Computed values

crystal; symmetry; system; method; calculated smallest direct gap [eV]
monoclinic ordered Mg0.5Cd0.25Zn0.25O; Pm, no. 6; ε_biax = -0.8% in the (001) plane; WC; 1.162